DFT results

YZrS [P4/nmm] by hybrid DFT (HSE06) -> magnitude of the largest Zr magnetic moment within atomic spheres 0.37 Bohr magnetons
Fe2PaTiO6 [P1] by r²SCAN+U -> hole eff. mass (13° from [01−1]) 5.3 mₑ, hole eff. mass (15° from [1−10]) 13 mₑ
SrAg8Ga4 [I4/mmm] by DFT (r2SCAN) -> L* value 89, CIELAB a* 0.00, b* 2, chroma (C*_ab) 2
La4CuGa [P2_1/m] by DFT (r2SCAN) -> plasma frequency ω_p 2.34 eV, rms band velocity at the Fermi level 2.62 ×10⁵ m/s, electrical resistivity times electron MFP 25.3 ×10⁻¹⁶ Ω m², smallest intraband plasma frequency 2.29 eV, maximum plasma energy ħω_p 2.44 eV, resistivity scaling figure of merit ρλ for the best axis 23.5 ×10⁻¹⁶ Ω m²
C34H18O20Sr5 [P-1] by r²SCAN+rVV10 -> C45 2.7 GPa, C46 -0.4 GPa, C56 1.3 GPa
Ag3MnCr2Se6 [C2/m] by DFT (r2SCAN) -> mean net atomic charge of Ag from Bader analysis 0.45 e, mean net atomic charge of Mn from Bader analysis 1.19 e, mean net atomic charge of Cr from Bader analysis 1.25 e, mean net atomic charge of Se from Bader analysis -0.84 e
Pd4Al3 [R-3] by DFT (r2SCAN) -> width of the hyperbolic frequency range 0.00 eV, avg. Im ε_inter for λ from 800 to 2500 nm 22
Mg2Pt5GaB2 [P4/mbm] by DFT (r2SCAN) -> mean net atomic charge of Mg from Bader analysis 1.68 e, mean net atomic charge of Pt from Bader analysis -0.88 e, mean net atomic charge of Ga from Bader analysis 0.70 e, mean net atomic charge of B from Bader analysis 0.17 e
Ca3La2Rh2 [C2/m] by DFT (r2SCAN) -> plasma frequency ω_p 2.13 eV, rms band velocity at the Fermi level 3.42 ×10⁵ m/s, electrical resistivity times electron MFP 39.2 ×10⁻¹⁶ Ω m², smallest intraband plasma frequency 1.95 eV, maximum plasma energy ħω_p 2.34 eV, resistivity scaling figure of merit ρλ for the best axis 32.0 ×10⁻¹⁶ Ω m²
SrAuGa3 [Cmcm] by DFT (r2SCAN) -> calculated energy gap 0.0 eV
Pd6AuBi [Fm-3m] by DFT (r2SCAN) -> Fermi-level density of states g(E_F) in the presence of SOC 0.53 per eV per atom
NiPdCuAu [I-4m2] by DFT (r2SCAN) -> absolute value of the spin moment μ_S at the Ni site (SOC included) 0.88 Bohr magnetons, net μ_spin (SOC) 0.96 μB per formula unit